MACE-MPA-0 (machine-learned potential) run on NbPtSi (P4/nmm) finished: lowest zone-center optical phonon frequency (negative if imaginary) = 67.53 cm-1
HSE run on YTlGeBr6 (P312) finished: volume per atom = 37.4 Å³ per atom
LDA run on monoclinic K₃LaBr₆ (C2/m) (remark: doubtful: it includes the strain energy of another functional's geometry) finished: E_form = -2.06 eV/atom
r²SCAN run on tetragonal BaYF₅ (P4/mmm), (001) plane strained biaxially by -2.25% finished: ε_zz (z normal to the (001) plane) = 1.978 %
HSEsol run on tetragonal CdZn₂S₂Se (I4̄m2) finished: theoretical E_g (direct) = 2.284 eV
r²SCAN+SOC run on ZrTiAg2Cu2In2 (P-4m2) finished: E_form = -0.11 eV/atom
vdW-DF-cx run on tetragonal InSn (I4₁/amd) finished: theoretical bandgap energy = 0.00 eV [lab value: InSn (phase not stated): band gap 0 eV (a metal, no gap)]
SevenNet-0 (machine-learned potential) run on monoclinic La₆As₃PSe₂ (C2) finished: speed of sound (shear waves, polycrystal) = 2.117 km s⁻¹, θ_D from the mean sound velocity = 230.1 K